Simulation summary

ordered Hf<sub>0.25</sub>Zr<sub>0.75</sub>N in C2/m, uniaxially strained by -2% along [100] by r2SCAN -> cell parameter a 10.51 Å, lattice parameter b 3.246 Å, c-axis lattice parameter 5.633 Å, calculated density 8.919 g/cm3, mean nearest-neighbour (NN) spacing 2.249 Å, d<sub>min</sub>(Zr–first shell) 2.275 Å